Relaxed structures from a DFT study of the reaction F* + H* → HF (ligand's removal by adsorbed hydrogen; following HF → F* + H*) on bare Co(0001)

They can include metastable forms and reference structures, such as a clean host or a free molecule. Learned potentials proposed many of the starting structures, and made any amorphous part.

A slab (Co64FH, net moment 115.3 μB), relaxed in r2SCAN+rVV10 with the first 32 atoms held:
66
Lattice="9.8533 0 0 -4.9267 8.5332 0 0 0 20" pbc="T T F"
Co 0 1.422 6
Co 2.463 1.422 6
Co 4.927 1.422 6
Co 7.39 1.422 6
Co -1.232 3.555 6
Co 1.232 3.555 6
Co 3.695 3.555 6
Co 6.158 3.555 6
Co -2.463 5.689 6
Co 0 5.689 6
Co 2.463 5.689 6
Co 4.927 5.689 6
Co -3.695 7.822 6
Co -1.232 7.822 6
Co 1.232 7.822 6
Co 3.695 7.822 6
Co 1.232 0.711 8.001
Co 3.695 0.711 8.001
Co 6.158 0.711 8.001
Co 8.622 0.711 8.001
Co 0 2.844 8.001
Co 2.463 2.844 8.001
Co 4.927 2.844 8.001
Co 7.39 2.844 8.001
Co -1.232 4.978 8.001
Co 1.232 4.978 8.001
Co 3.695 4.978 8.001
Co 6.158 4.978 8.001
Co -2.463 7.111 8.001
Co 0 7.111 8.001
Co 2.463 7.111 8.001
Co 4.927 7.111 8.001
Co 1.224 3.557 10.043
Co -0.008 5.692 10.042
Co 4.924 5.692 10.045
Co 1.229 7.827 10.045
Co 0.006 1.421 10.051
Co 2.46 1.421 10.103
Co 4.911 1.423 10.052
Co 7.385 1.429 10.052
Co -1.24 3.557 10.053
Co 3.693 3.564 10.054
Co 6.156 3.562 10.062
Co -2.475 5.702 10.063
Co 2.461 5.689 10.069
Co -3.7 7.825 10.115
Co -1.243 7.826 10.107
Co 3.695 7.824 10.055
Co 6.148 0.718 11.97
Co 8.627 0.714 11.965
Co -0.004 2.837 11.969
Co 4.921 2.825 11.973
Co 2.459 2.898 11.962
Co 7.383 2.85 11.98
Co -1.249 4.985 11.965
Co 1.226 4.976 11.972
Co 3.693 4.974 12.022
Co 6.16 4.981 12.013
Co 0.038 7.084 11.967
Co 2.447 7.123 11.977
Co 4.879 7.099 12.012
Co 1.215 0.714 12.079
Co 3.698 0.724 12.087
Co -2.449 7.108 12.086
H 4.922 5.688 13.039
F 2.453 0.003 13.535

A slab (Co64FH, net moment 115.4 μB), relaxed in r2SCAN+rVV10 with the first 32 atoms held:
66
Lattice="9.8533 0 0 -4.9267 8.5332 0 0 0 20" pbc="T T F"
Co 0 1.422 6
Co 2.463 1.422 6
Co 4.927 1.422 6
Co 7.39 1.422 6
Co -1.232 3.555 6
Co 1.232 3.555 6
Co 3.695 3.555 6
Co 6.158 3.555 6
Co -2.463 5.689 6
Co 0 5.689 6
Co 2.463 5.689 6
Co 4.927 5.689 6
Co -3.695 7.822 6
Co -1.232 7.822 6
Co 1.232 7.822 6
Co 3.695 7.822 6
Co 1.232 0.711 8.001
Co 3.695 0.711 8.001
Co 6.158 0.711 8.001
Co 8.622 0.711 8.001
Co 0 2.844 8.001
Co 2.463 2.844 8.001
Co 4.927 2.844 8.001
Co 7.39 2.844 8.001
Co -1.232 4.978 8.001
Co 1.232 4.978 8.001
Co 3.695 4.978 8.001
Co 6.158 4.978 8.001
Co -2.463 7.111 8.001
Co 0 7.111 8.001
Co 2.463 7.111 8.001
Co 4.927 7.111 8.001
Co 4.921 1.422 10.047
Co 1.225 3.558 10.045
Co 6.156 3.56 10.047
Co 2.458 5.693 10.044
Co -0.003 1.421 10.062
Co 2.452 1.42 10.056
Co 7.392 1.421 10.052
Co -1.235 3.569 10.053
Co 3.692 3.557 10.059
Co -2.464 5.694 10.11
Co -0.008 5.693 10.111
Co 4.923 5.7 10.055
Co -3.69 7.819 10.054
Co -1.237 7.82 10.11
Co 1.218 7.818 10.054
Co 3.695 7.825 10.062
Co 1.231 0.709 12.016
Co 6.157 0.699 11.971
Co 8.607 0.719 11.984
Co 3.705 0.763 11.972
Co -0.005 2.847 11.966
Co 2.458 2.838 11.972
Co 4.928 2.843 11.98
Co 7.4 2.851 11.971
Co 6.118 4.943 11.972
Co 1.275 4.952 11.969
Co 3.698 4.985 11.972
Co 2.459 7.113 11.966
Co 4.928 7.112 12.016
Co -1.242 4.97 12.088
Co -2.472 7.116 12.113
Co 0.001 7.123 12.087
H -3.754 7.856 13.084
F -1.168 6.363 13.552

A slab (Co64FH, net moment 115.3 μB), relaxed in r2SCAN+rVV10 with the first 32 atoms held:
66
Lattice="9.8533 0 0 -4.9267 8.5332 0 0 0 20" pbc="T T F"
Co 0 1.422 6
Co 2.463 1.422 6
Co 4.927 1.422 6
Co 7.39 1.422 6
Co -1.232 3.555 6
Co 1.232 3.555 6
Co 3.695 3.555 6
Co 6.158 3.555 6
Co -2.463 5.689 6
Co 0 5.689 6
Co 2.463 5.689 6
Co 4.927 5.689 6
Co -3.695 7.822 6
Co -1.232 7.822 6
Co 1.232 7.822 6
Co 3.695 7.822 6
Co 1.232 0.711 8.001
Co 3.695 0.711 8.001
Co 6.158 0.711 8.001
Co 8.622 0.711 8.001
Co 0 2.844 8.001
Co 2.463 2.844 8.001
Co 4.927 2.844 8.001
Co 7.39 2.844 8.001
Co -1.232 4.978 8.001
Co 1.232 4.978 8.001
Co 3.695 4.978 8.001
Co 6.158 4.978 8.001
Co -2.463 7.111 8.001
Co 0 7.111 8.001
Co 2.463 7.111 8.001
Co 4.927 7.111 8.001
Co 3.692 3.558 10.05
Co 0.002 1.416 10.065
Co 2.452 1.418 10.067
Co 4.922 1.424 10.053
Co 7.384 1.429 10.053
Co -1.238 3.56 10.056
Co 1.228 3.559 10.052
Co 6.153 3.563 10.061
Co -2.472 5.702 10.073
Co -0.006 5.687 10.062
Co 2.458 5.69 10.052
Co 4.931 5.699 10.082
Co -3.695 7.822 10.11
Co -1.25 7.82 10.079
Co 1.224 7.823 10.052
Co 3.704 7.819 10.07
Co 3.72 0.727 11.972
Co 6.15 0.706 11.981
Co 8.585 0.733 11.968
Co 1.226 0.767 12.049
Co 7.391 2.837 11.983
Co -0.004 2.854 11.963
Co 2.462 2.85 11.971
Co 4.916 2.853 11.977
Co 6.153 4.938 12.016
Co -1.224 4.97 12.01
Co 1.226 4.979 11.975
Co 3.694 4.979 11.972
Co 0.009 7.118 11.976
Co 2.456 7.108 11.971
Co -2.419 7.091 12.11
Co 4.867 7.1 12.063
H -2.434 5.573 13.057
F -3.759 7.885 13.47

A slab (Co64FH, net moment 115.1 μB), relaxed in r2SCAN+rVV10 with the first 32 atoms held:
66
Lattice="9.8533 0 0 -4.9267 8.5332 0 0 0 20" pbc="T T F"
Co 0 1.422 6
Co 2.463 1.422 6
Co 4.927 1.422 6
Co 7.39 1.422 6
Co -1.232 3.556 6
Co 1.232 3.556 6
Co 3.695 3.556 6
Co 6.158 3.556 6
Co -2.463 5.689 6
Co 0 5.689 6
Co 2.463 5.689 6
Co 4.927 5.689 6
Co -3.695 7.822 6
Co -1.232 7.822 6
Co 1.232 7.822 6
Co 3.695 7.822 6
Co 1.232 0.711 8.001
Co 3.695 0.711 8.001
Co 6.158 0.711 8.001
Co 8.622 0.711 8.001
Co 0 2.844 8.001
Co 2.463 2.844 8.001
Co 4.927 2.844 8.001
Co 7.39 2.844 8.001
Co -1.232 4.978 8.001
Co 1.232 4.978 8.001
Co 3.695 4.978 8.001
Co 6.158 4.978 8.001
Co -2.463 7.111 8.001
Co 0 7.111 8.001
Co 2.463 7.111 8.001
Co 4.927 7.111 8.001
Co 1.229 3.556 10.049
Co 6.153 3.557 10.05
Co -0.008 1.413 10.079
Co 2.459 1.425 10.059
Co 4.917 1.421 10.063
Co 7.394 1.417 10.069
Co -1.236 3.561 10.053
Co 3.691 3.558 10.052
Co -2.464 5.696 10.063
Co -0.006 5.691 10.051
Co 2.463 5.701 10.071
Co 4.92 5.703 10.07
Co -3.709 7.822 10.078
Co -1.235 7.827 10.058
Co 1.238 7.822 10.068
Co 3.693 7.824 10.096
Co 1.257 0.736 12.003
Co 3.696 0.708 12.02
Co 6.123 0.735 11.97
Co -0.001 2.846 11.97
Co 4.929 2.847 11.978
Co 2.454 2.863 11.981
Co 7.386 2.851 11.973
Co 3.694 4.942 11.971
Co -1.236 4.983 11.978
Co 1.225 4.976 11.97
Co 6.162 4.978 11.971
Co -2.461 7.108 12.008
Co 0.004 7.107 11.97
Co 8.619 0.764 12.053
Co 2.415 7.09 12.053
Co 4.96 7.075 12.061
H -2.464 8.518 13.005
F 3.688 7.824 13.453

A slab (Co64FH, net moment 115.3 μB), relaxed in r2SCAN+rVV10 with the first 32 atoms held:
66
Lattice="9.8533 0 0 -4.9267 8.5332 0 0 0 22.5" pbc="T T F"
Co 0 1.422 6
Co 2.463 1.422 6
Co 4.927 1.422 6
Co 7.39 1.422 6
Co -1.232 3.555 6
Co 1.232 3.555 6
Co 3.695 3.555 6
Co 6.158 3.555 6
Co -2.463 5.689 6
Co 0 5.689 6
Co 2.463 5.689 6
Co 4.927 5.689 6
Co -3.695 7.822 6
Co -1.232 7.822 6
Co 1.232 7.822 6
Co 3.695 7.822 6
Co 1.232 0.711 8.001
Co 3.695 0.711 8.001
Co 6.158 0.711 8.001
Co 8.622 0.711 8.001
Co 0 2.844 8.001
Co 2.463 2.844 8.001
Co 4.927 2.844 8.001
Co 7.39 2.844 8.001
Co -1.232 4.978 8.001
Co 1.232 4.978 8.001
Co 3.695 4.978 8.001
Co 6.158 4.978 8.001
Co -2.463 7.111 8.001
Co 0 7.111 8.001
Co 2.463 7.111 8.001
Co 4.927 7.111 8.001
Co 3.691 3.558 10.05
Co 0.001 1.417 10.064
Co 2.451 1.418 10.066
Co 4.921 1.424 10.053
Co 7.384 1.429 10.054
Co -1.238 3.56 10.056
Co 1.228 3.56 10.053
Co 6.152 3.563 10.061
Co -2.472 5.703 10.073
Co -0.006 5.687 10.061
Co 2.457 5.691 10.051
Co 4.93 5.699 10.082
Co -3.695 7.821 10.111
Co -1.251 7.82 10.078
Co 1.224 7.824 10.052
Co 3.703 7.819 10.069
Co 3.718 0.726 11.971
Co 6.15 0.706 11.982
Co 8.585 0.734 11.967
Co 1.226 0.767 12.048
Co 2.463 2.849 11.971
Co 7.391 2.837 11.982
Co -0.004 2.854 11.965
Co 4.916 2.853 11.978
Co 6.153 4.938 12.015
Co -1.224 4.971 12.01
Co 1.226 4.979 11.975
Co 3.694 4.98 11.971
Co 0.008 7.117 11.975
Co 2.456 7.109 11.971
Co -2.419 7.09 12.111
Co 4.867 7.1 12.062
H -2.435 5.573 13.057
F -3.763 7.886 13.469
